Computed values

[B3LYP-D4/C-PCM with 12 explicit outer waters] [NbO(H2PO4)2(OH)(H2O)2] species in an aqueous medium, octahedral, singlet, ligand bound by 2 phosphoryl O, protonated at phosphoryl O ×4; ligand, in any protonation state: phosphate: mean coordination bond length ⟨Nb–O(phosphoryl)⟩ = 1.999 Å, average Nb=O bond length = 1.756 Å, mean niobium–oxygen distance for coordinated OH⁻ = 1.931 Å, average Nb–Ow bond distance = 2.265 Å, H-bond count with outer waters (solute as donor) = 7, nHB accepted from outer-shell waters = 7